Computed values

Within r2SCAN, an aluminum substitutional on hafnium adjacent to a hydrogen interstitial defect (Al_Hf–H_i) in ordered Hf0.5Zr0.5O2 [No. 7] (polar orthorhombic phase, Hf and Zr in alternate (001) planes, charge 0, C1 symmetry, atom: the defect's H, with 1 O, 1 Zr and 1 Hf as neighbours) is found to have a H···A distance (A = nearest acceptor faced by O–H, here O) of 1.87 Å, a donor–acceptor distance d(O···O) for the closest acceptor faced by O–H of 2.74 Å and an O-H···O angle to the nearest acceptor that the O-H bond points toward of 148 deg.
Within optB88-vdW//rev-vdW-DF2, SiH3CH3/RhSi(011) (MnP-type, Si-terminated, axes b < a < c) (remark: the same calculation in rev-vdW-DF2 missed its lab check on binding energies) is found to have a harmonic Gibbs free energy of adsorption at 10 Pa and 200 °C of 0.66 eV, a harmonic Gibbs free energy of adsorption at 10 Pa and 300 °C of 0.89 eV and a harmonic Gibbs free energy of adsorption at 10 Pa and 400 °C of 1.11 eV.
gaseous Ir(EtCp)(C2H4)⁻ (doublet, anion of: (ethylcyclopentadienyl)(ethylene)iridium) was studied in ωB97X-D3(BJ), where its zero-point energy E_ZP equals 5.218 eV.
Within r2SCAN+rVV10, a (110) SrTiO3/LaScO3 perovskite SL (alternating 1 and 1 cation layers, zero stress, space group P21, pseudocubic axes with a ≤ b) (remark: not checked against measurements) is found to have a length of lattice vector a of 3.970 Å, a cell parameter along the b axis of 3.976 Å, a c-axis lattice constant of 3.975 Å, a V/f.u. of 62.76 Å^3, an average M–X–M angle between connected octahedra of 157.8 deg and a max(abs(α − 90°), abs(β − 90°), abs(γ − 90°)) of 0.8 deg.
Within ωB97M-V/SMD//B3LYP-D4, hydrolysis of the Ge–Si bond in the SiGe cluster model Ge(OH)2F-SiH3 by H2O in aqueous solution (3 additional explicit water molecules, pure water, associative mechanism) (remark: this method missed its lab check; ωB97M-V's barriers for Ge and SiGe are far above those from measured etch rates) is found to have a Δ‡G at 25 °C (greatest increase from the reactants or any preceding local minimum) of 187.0 kJ/mol and a base-10 logarithm of the per-bond Eyring rate (s⁻¹) in neat water at 25 °C of -20.0.
Within r2SCAN, S on As's site at the Ga core of the perfect 60° dislocation in GaAs [F-43m] (Burgers vector 1/2⟨110⟩, line along ⟨110⟩, glide plane (111), core structure: glide set, with a 5/7 ring and a single period, one defect per 16.0 Å of line) (remark: not checked against measurements; includes the potential of a charged line, which depends on the cell) is found to have a (+1/-1) transition level above the bulk valence band maximum for the defect at the dislocation core of 0.55 eV.
Within r2SCAN ΔSCF on r2SCAN+rVV10 geometries, an F atom (bonded to W; one of 3 alike) of intact adsorbed WF6 on Rh(111) (clean surface) (coverage = 1.01/nm2) (remark: not checked against measurements) is found to have a chemical shift of the fluorine 1s binding energy relative to fluorine bonded to tungsten in WF6 vapour, corrected by adding the work function of the adsorbate-free surface of -4.62 eV, a F 1s initial-state shift vs. W-bound F in WF6(g), adsorbate-free surface work function added of -2.00 eV and an electronic relaxation part of the work-function-corrected fluorine 1s XPS shift vs. F attached to W in WF6 vapour (Φ of the adsorbate-free surface added) of -2.62 eV.
Within r2SCAN, a hydrogen interstitial defect (H_i) in monoclinic hafnium(IV) oxide (charge +1, C1 symmetry, local vibrational mode: the 2nd highest of 2, a bend or wag of H across its bond to O) is found to have a change in harmonic vibrational frequency on ¹⁸O labelling of one ¹⁶O lying 0.98 Å from the H of the defect of -3.2 cm^-1.
Within transition-state theory on rev-vdW-DF2//r2SCAN+rVV10, the reaction HfCp(NMe2)3 → C11H22HfN3* + H* (by C-H scission, with the H going to the surface's N; HfCp(NMe2)3 = (cyclopentadienyl)tris(dimethylamido)hafnium) on bare TiN(100) (1.16 nm² cell, gas at 10 Pa) (remark: this method missed its lab check on sticking probabilities; crowded by its periodic images; with estimated vibrations) is found to have a decadic logarithm of the rate coefficient in s⁻¹ for reaction out of the adsorbed state at 250 °C of 1.4.
Within binary-encounter-Bethe (BEB) theory on Hartree-Fock orbitals with an ωB97M-V threshold, gaseous VBr3 (name: vanadium tribromide) (remark: not checked against measurements; its ionization threshold is unsure; Hartree-Fock's electronic state may differ from DFT's) is found to have a Maxwellian-averaged ionization rate coefficient at an electron temperature of 2 eV of 3.7e-16 m³/s, a Maxwellian-averaged ionization rate coefficient at an electron temperature of 3 eV of 3.3e-15 m³/s, a Maxwellian-averaged ionization rate coefficient at an electron temperature of 5 eV of 2.2e-14 m³/s and a Maxwellian-averaged ionization rate coefficient at an electron temperature of 10 eV of 1.1e-13 m³/s.
an isolated neutral O–Mn atom pair (lowest electronic state found, unrestricted calculation) was studied in scalar-relativistic r2SCAN, where its ⟨S²⟩ at 0.4 Å equals 3.75, its ⟨S²⟩ at 0.45 Å equals 0.75, its ⟨S²⟩ at 0.5 Å equals 0.75, its ⟨S²⟩ at 0.6 Å equals 0.75, its ⟨S²⟩ at 0.7 Å equals 0.75 and its ⟨S²⟩ at 0.8 Å equals 0.75.
An inhibitor layer of HCOOH (bound by HCOOH + OH* → CHO2* + H2O) on methylated amorphous SiO2 (a model of SiOCH), with 2.8 Si-CH3 and 1.4 OH per nm² (1.45 nm² cell, 0.7 molecules per nm²) was studied in r2SCAN+rVV10 (remark: one patch of a glass that a learned potential made; the slab may have a lower form), where its mean surface-adsorbate O-Si bond length equals 1.67 Å, its mean Bader charge summed over the atoms of a molecule's largest adsorbed fragment equals -0.85 e and its Δμ_z of the cell relative to the uninhibited surface, with z along the outward normal and positive meaning positive end outward equals 0.17 e Å.